Calculated properties

compound  case  method  remark  segregation energy from substitutional solution in bulk molybdenum (negative when the solute is bound) [eV]
Na at the Σ9 symmetric tilt boundary with GB plane (114) and tilt axis [1-10] in bcc Mo  solute at the most compressed Mo site of the GB, 1 atom per 0.84 nm²  r2SCAN  this method missed its lab check  0.16